DFT-r2SCAN gives an O atom (bonded to 2 Ga and 1 Zn; 2.82 Å from the defect) at an O vacancy holding one H (charge -1; as H on metal; the missing O was bonded to 2 In and 1 Ga; nearest metals Ga at 1.7 Å, In at 2.6 Å, Ga at 3.2 Å, Zn at 3.3 Å and In at 3.5 Å) in low-density a-InGaZnO<sub>4</sub> (ρ = 4.75 g/cm³) (remark: not checked against measurements; a learned potential made the glass; it may ionize in a larger cell; metals trap two of the electrons, and in HSE06 such forms are almost never as stable as charge +1; without the cell's charged background, about 0.2 eV higher per unit of positive charge; with the core hole its sign may differ) an initial-state ΔBE(O 1s) vs. the O mean in the defect-free film of 0.08 eV and an initial-state oxygen 1s core-electron binding energy minus that of the same atom without the defect of -0.06 eV.